According to optB88-vdW//rev-vdW-DF2, the reaction Ru(cymene)(tmm)* → Ru(CH2C(CH)CH2)(cymene)* + H* on Ru(0001) precovered with 5.0 O per nm² (1.59 nm² cell, cymene: p-cymene, tmm: trimethylenemethane) (remark: the same calculation in rev-vdW-DF2 missed its lab check on clean surfaces' barriers; the barrier may be too low, as DFT didn't follow the whole path; any barrier to entering the layer is left out) has an apparent activation barrier, referenced to the gas-phase reactant of -0.98 eV.
According to r2SCAN, an O atom (bonded to 4 Ga; 3.53 Å from the defect) at an O vacancy with one H 2.9 Å away (charge -1; as H on metal; the missing O was bonded to 3 Ga; the metals nearest to the vacant site are Ga at 1.3 Å, Ga at 1.6 Å, Ga at 2.6 Å, Ga at 3.5 Å and Ga at 3.5 Å) in amorphous Ga2O3 (remark: not checked against measurements; a learned potential made the glass; metals trap two of the electrons; without the cell's charged background, about 0.2 eV higher per unit of positive charge; with the core hole its sign may differ) has an O 1s binding energy shift in the initial-state approximation, relative to the O mean in the pristine film of 0.58 eV and an initial-state ΔBE(O 1s) vs. the same atom without the defect of -0.02 eV.